Simulation summary

Q: What does r2SCAN give for an O atom (bonded to 2 In, 1 Ga and 1 Zn; 2.91 Å from the defect) at an O vacancy (charge +2; the missing O was bonded to 3 In and 1 Ga; nearest metals In at 2.4 Å, In at 2.6 Å, Ga at 2.7 Å, In at 3.0 Å and Zn at 3.6 Å) in low-density amorphous structure of InGaZnO4 at 4.75 grams per cubic centimetre (remark: not checked against measurements; a learned potential made the glass; the structure isn't a minimum in HSE06; includes a lasting rearrangement of the glass; without the cell's charged background, about 0.2 eV higher per unit of positive charge; with the core hole its sign may differ)?
A: The initial-state O 1s core-level binding energy shift relative to the O average in the defect-free film is 0.37 eV and the initial-state O 1s core-level binding energy shift relative to the same atom in the defect-free structure is 0.40 eV.